Computed values

(1 1 1) B2 ZrIr surface, half a plane of Ir termination above Zr / r²SCAN / surface energy: 1.7 J/m2
BeAs2 in C2/c, S on As's site, site 8f at 0.17 0.06 0.93 / r2SCAN with HSE06 band edges / E(1+/0) - E_VBM: 0.41 eV / donor ionization energy (1+/0): 0.60 eV
AgCu2TaSe4 in P-42m, Ti on Ta's site / r2SCAN+rVV10 with HSE06 band edges / N_unpaired (q = 0): 1 / N_unpaired (q = -1): 0.00
Li8PbO6 in R-3, (2-1-13) surface, ending in Li over Li, Li and 2 O, from the bulk band edges / r²SCAN / EA: 1.9 eV
Lu2CdS4 in Fd-3m, (111) surface, ending in half a plane of Lu over Cd / r²SCAN / energy of occupied surface states above the valence band maximum: 0.14 eV / average surface stress (fxx + fyy)/2 (positive in tension): -0.4 N/m
(0 0 1) PrAuSb2 surface in No. 129, 2 Sb termination above Pr / r2SCAN+rVV10 / work function: 5.3 eV
Pb0.629Cd0.371Te in Fm-3m, random alloy / r2SCAN+rVV10 (remark: The semilocal gap was 0.11 eV narrower at other k-points than at the end members' valleys, so the gap is too wide by about that) / average nearest-neighbor distance d(Pb–Te): 3.22 Å / average nearest-neighbor distance d(Cd–Te): 3.08 Å
(0 0 1) TmAu3 surface in No. 59, 2 Au termination above TmAu / r²SCAN / surface energy: 1.0 J/m2